| Crystal | Space group | System | Functional | Specific surface energy [J/m2] |
|---|---|---|---|---|
| Gd₂B₃C₂ | Cmmm | (100) facet, slab thickness = 8.5 Å | MACE-MPA-0 (machine-learned potential) | 1.5 |